Calculated properties

BLYP gives neutral antisite Ag on the Au sublattice (Ag_Au) in CaYAuAg in F4̄3m, #216 (calculated in a cell of 32 atoms) a DOS within ~0.4 eV of E_F of 0.686 states/eV per atom.

LDA gives V₃Mo₂(112̄0) in R3̄m, #166 (d_slab = 4.2 Å) (remark: doubtful: it includes the strain energy of another functional's geometry) a surface energy per unit area of 3.2 J/m².

r2SCAN predicts that Rb₂TeO₂F₄(1 0 1) in I4/m, #87 (d_slab = 20.4 Å) has an electron affinity (EA) of 2.6 eV.

PET-OMAD-S (machine-learned potential) gives BaPdAlSi₂ in I4̄m2, #119 a lowest optical-branch frequency at the BZ center (negative for an imaginary mode) of 53.41 cm-1.

r²SCAN+SOC gives CaZnSn(0 0 1) in Pnma, #62 (d_slab = 11.9 Å) a DOS within ~0.2 eV of E_F of 0.231 states/eV per atom.

HSE06 predicts that In₄GaP₂As₃(1 0 0) in C2, #5 (d_slab = 18.7 Å) has an ionisation energy of 4.9 eV.

RS-DDH gives Sc2Zn2O5 in R3m a theoretical maximum bandgap in the neighbourhood of the Fermi energy of 4.922 eV and a theoretical E_LUMO − E_HOMO of 4.922 eV.

r²SCAN+rVV10 predicts that the (100) surface of CaMnOS in Cmc21 (7.5 Å film) (remark: not the ground state) has a net magnetic moment μ of 1.2 μ_B/atom.

HSE06 predicts that Ba₂Ca₃Ag₂(1 1 0) in C2/m, #12 (d_slab = 8.4 Å) has a DOS within ~0.2 eV of E_F of 0.826 states/eV per atom.

HSE06 gives Zn₇S₂Te₅ in R3m, #160 a theoretical maximum bandgap in the neighbourhood of the Fermi energy of 1.269 eV and a theoretical E_LUMO − E_HOMO of 1.269 eV.

HSEsol predicts that LaGa₃(0 0 1) in C2/m, #12 (d_slab = 6.9 Å) has a theoretical energy gap of 0.0 eV.

r2SCAN gives Ga replacing Si (Ga_Si) in full-Heusler MnCo₂Si (substitution level 1/8) a substitutional energy of 0.9 eV.

HSE06 gives disodium cyanamide(0 1 0) in C2/m, #12 (d_slab = 9.9 Å) an ionisation energy of 5.0 eV.

r²SCAN-L gives Bi replacing Si (Bi_Si) in pentaniobium trisilicide in P6₃/mcm, #193 (substitution level 1/12) (remark: doubtful: it includes the strain energy of another functional's geometry) a substitutional energy of 2.9 eV.

PBEsol predicts that the (11-20) surface of Cs2PtF6 in P-3m1 (6.2 Å film) has an ionisation energy of 5.8 eV.

HSE06 predicts that a neutral Ca-site vacancy (V_Ca) in Ca₂Ni₄InSi₃ in P4̄m2, #115 (calculated in a cell of 30 atoms) has a DOS within ~0.4 eV of E_F of 0.416 states/eV per atom.